First-principles data

the reaction Ru(tmm)(CO)3* + O* → Ru(CH2C(CH)CH2)(CO)3* + OH* on Ru(0001) precovered with 10.1 O per nm² (1.59 nm² cell, tmm: trimethylenemethane) was studied in RPBE//rev-vdW-DF2 (remark: the clean surface's cell may differ in width), where its difference in gas-referenced transition-state energy between the covered and clean surfaces (covered − clean) equals 3.18 eV.